Computed values

InGaZnO4 quenched into the amorphous state at 270 K ps⁻¹, O atom (bonded to 2 In and 1 Ga; 3.16 Å from the defect) at interstitial H (charge -1; as H on metal; nearest metals Ga at 1.6 Å, Zn at 3.0 Å, In at 3.0 Å, Zn at 3.1 Å and Ga at 3.2 Å) / r²SCAN (remark: such values missed their lab check; a learned potential made the glass; usually not the lowest form at this charge; includes a lasting rearrangement of the glass) / ¹⁷O quadrupole coupling constant (C_Q): 6.00 MHz / EFG asymmetry parameter η: 0.30